Simulation summary

GaScAc2O6 (Fm-3m) was studied in r2SCAN shifted to the HSE06 gap, where its E_onset (direct absorption, α = 10/μm) equals 6.55 eV, its coefficient of direct absorption for 589 nm light equals 0.00 per μm and its maximum theoretical PV efficiency for a 0.5-micrometer-thick absorber (direct absorption only) equals 0.0 %. magnesium telluride (MgTe) (F-43m) was studied in r2SCAN+rVV10 shifted to the HSE06 gap, where its E_onset (direct absorption, α = 10/μm) equals 4.36 eV, its coefficient of direct absorption for 589 nm light equals 0.00 per μm and its maximum theoretical PV efficiency for a 0.5-micrometer-thick absorber (direct absorption only) equals 1.9 %. Within r2SCAN shifted to the HSE06 gap, Sr4Al6PoO12 (I-43m) is found to have an E_onset (direct absorption, α = 10/μm) of 4.05 eV, a coefficient of direct absorption for 589 nm light of 0.00 per μm and a maximum theoretical PV efficiency for a 0.5-micrometer-thick absorber (direct absorption only) of 2.4 %. Within r2SCAN+rVV10 shifted to the HSE06 gap, AgPtH2Cl8 (C2/m) is found to have an E_onset (direct absorption, α = 10/μm) of 1.59 eV and a maximum theoretical PV efficiency for a 0.5-micrometer-thick absorber (direct absorption only) of 28.3 %. Within r2SCAN+U+rVV10 shifted to the HSE06 gap, Tl6CoCl8 (R-3m) is found to have an E_onset (direct absorption, α = 10/μm) of 4.21 eV, a coefficient of direct absorption for 589 nm light of 0.00 per μm and a maximum theoretical PV efficiency for a 0.5-micrometer-thick absorber (direct absorption only) of 1.9 %. ErAgCs2Cl6 (Fm-3m) was studied in r2SCAN+rVV10 shifted to the HSE06 gap, where its E_onset (direct absorption, α = 10/μm) equals 5.95 eV, its coefficient of direct absorption for 589 nm light equals 0.00 per μm and its maximum theoretical PV efficiency for a 0.5-micrometer-thick absorber (direct absorption only) equals 0.0 %. Within r2SCAN shifted to the HSE06 gap, pyrochlore yttrium dititanate is found to have an E_onset (direct absorption, α = 10/μm) of 4.76 eV, a coefficient of direct absorption for 589 nm light of 0.00 per μm and a maximum theoretical PV efficiency for a 0.5-micrometer-thick absorber (direct absorption only) of 0.0 %. Within r2SCAN shifted to the HSE06 gap, Rb2AgC2O6 (C2/m) is found to have an E_onset (direct absorption, α = 10/μm) of 1.83 eV and a maximum theoretical PV efficiency for a 0.5-micrometer-thick absorber (direct absorption only) of 25.4 %.